FeRuPt$_{6}$ [C2/m, monoclinic] was studied in r2SCAN meta-GGA, where its average QTAIM charge of Fe equals 1.02 e, its average QTAIM charge of Ru equals 0.54 e and its average QTAIM charge of Pt equals -0.26 e.
Within r2SCAN meta-GGA, BaMgCr2O8 [P-3m1] is found to have an average QTAIM charge of Ba of 1.70 e, an average QTAIM charge of Mg of 1.78 e, an average QTAIM charge of Cr of 2.21 e and an average QTAIM charge of O of -0.99 e.
Cs$_{2}$HfSe$_{3}$ [Cmcm, orthorhombic] was studied in r2SCAN+rVV10, where its average QTAIM charge of Cs equals 0.80 e, its average QTAIM charge of Hf equals 2.02 e and its average QTAIM charge of Se equals -1.21 e.
Ca2CuGe3 [Fmmm] was studied in r2SCAN meta-GGA, where its average QTAIM charge of Ca equals 1.41 e, its average QTAIM charge of Cu equals -0.41 e and its average QTAIM charge of Ge equals -0.81 e.
Zr$_{2}$MnSi$_{2}$ [P4/mbm, tetragonal] was studied in r2SCAN meta-GGA, where its average QTAIM charge of Zr equals 1.38 e, its average QTAIM charge of Mn equals 0.08 e and its average QTAIM charge of Si equals -1.42 e.
Within r2SCAN meta-GGA, La2Pd3AgAs4 [P-4m2] is found to have an average QTAIM charge of La of 1.66 e, an average QTAIM charge of Pd of -0.45 e, an average QTAIM charge of Ag of -0.06 e and an average QTAIM charge of As of -0.48 e.
Sr4PtIn [C2/c] was studied in r2SCAN meta-GGA, where its average QTAIM charge of Sr equals 1.17 e, its average QTAIM charge of Pt equals -2.04 e and its average QTAIM charge of In equals -2.62 e.
Within r2SCAN meta-GGA, LaCoIn$_{4}$ [Pmma, orthorhombic] is found to have an average QTAIM charge of La of 1.34 e, an average QTAIM charge of Co of -0.56 e and an average QTAIM charge of In of -0.20 e.
Ca$_{3}$YSb$_{2}$ [Immm, orthorhombic] was studied in r2SCAN+rVV10, where its average QTAIM charge of Ca equals 1.30 e, its average QTAIM charge of Y equals 0.42 e and its average QTAIM charge of Sb equals -2.16 e.
Within r2SCAN meta-GGA, Sc$_{2}$TiNi$_{4}$Ge$_{4}$ [Immm, orthorhombic] is found to have an average QTAIM charge of Sc of 1.57 e, an average QTAIM charge of Ti of 1.40 e, an average QTAIM charge of Ni of -0.40 e and an average QTAIM charge of Ge of -0.73 e.
LaMgSi$_{2}$ [I4$_{1}$/amd, tetragonal] was studied in r2SCAN meta-GGA, where its average QTAIM charge of La equals 1.41 e, its average QTAIM charge of Mg equals 1.35 e and its average QTAIM charge of Si equals -1.38 e.
Within r2SCAN meta-GGA, ScNi6Si6 [P6/mmm] is found to have an average QTAIM charge of Sc of 1.51 e, an average QTAIM charge of Ni of -0.40 e and an average QTAIM charge of Si of 0.15 e.
Within r2SCAN meta-GGA, Ca$_{2}$PtAg [Fm-3m, cubic] is found to have an average QTAIM charge of Ca of 1.36 e, an average QTAIM charge of Pt of -1.81 e and an average QTAIM charge of Ag of -0.91 e.
Within r2SCAN+U, Ba$_{2}$LaCu$_{2}$NbO$_{8}$ [I4/mcm, tetragonal] is found to have an average QTAIM charge of Ba of 1.59 e, an average QTAIM charge of La of 2.12 e, an average QTAIM charge of Cu of 1.09 e, an average QTAIM charge of Nb of 2.85 e and an average QTAIM charge of O of -1.29 e.
Zr3Ru5Si2 [P4/mbm] was studied in r2SCAN meta-GGA, where its average QTAIM charge of Zr equals 1.69 e, its average QTAIM charge of Ru equals -1.27 e and its average QTAIM charge of Si equals 0.63 e.
Within r2SCAN meta-GGA, Sr2Pd3PtSn4 [P-4m2] is found to have an average QTAIM charge of Sr of 1.43 e, an average QTAIM charge of Pd of -0.89 e, an average QTAIM charge of Pt of -1.16 e and an average QTAIM charge of Sn of 0.24 e.
Li$_{3}$La$_{2}$CeS$_{6}$ [C2/m, monoclinic] was studied in r2SCAN meta-GGA, where its average QTAIM charge of Li equals 0.92 e, its average QTAIM charge of La equals 1.90 e, its average QTAIM charge of Ce equals 1.86 e and its average QTAIM charge of S equals -1.40 e.
Sc$_{6}$GaP$_{2}$Se$_{3}$ [C2/m, monoclinic] was studied in r2SCAN meta-GGA, where its average QTAIM charge of Sc equals 1.63 e, its average QTAIM charge of Ga equals -1.76 e, its average QTAIM charge of P equals -1.89 e and its average QTAIM charge of Se equals -1.42 e.
KSbOSe [Cc] was studied in r2SCAN+rVV10, where its average QTAIM charge of K equals 0.83 e, its average QTAIM charge of Sb equals 1.45 e, its average QTAIM charge of O equals -1.29 e and its average QTAIM charge of Se equals -0.99 e.
Within r2SCAN+rVV10, La$_{5}$Ge$_{2}$Se$_{2}$ [Cmce, orthorhombic] is found to have an average QTAIM charge of La of 1.27 e, an average QTAIM charge of Ge of -1.68 e and an average QTAIM charge of Se of -1.49 e.
Within r2SCAN meta-GGA, InCrS$_{2}$ [Cm, monoclinic] is found to have an average QTAIM charge of In of 0.62 e, an average QTAIM charge of Cr of 1.41 e and an average QTAIM charge of S of -1.01 e.
Mg$_{8}$Pd$_{2}$Si [C2/m, monoclinic] was studied in r2SCAN meta-GGA, where its average QTAIM charge of Mg equals 1.44 e, its average QTAIM charge of Pd equals -4.15 e and its average QTAIM charge of Si equals -3.19 e.
PtRhSe₄ [P2/m, no. 10] was studied in r2SCAN+rVV10, where its average QTAIM charge of Pt equals 0.13 e, its average QTAIM charge of Rh equals 0.31 e and its average QTAIM charge of Se equals -0.11 e.
Within r2SCAN meta-GGA, Hf2TiC3 [Pnma] is found to have an average QTAIM charge of Hf of 2.05 e, an average QTAIM charge of Ti of 1.80 e and an average QTAIM charge of C of -1.97 e.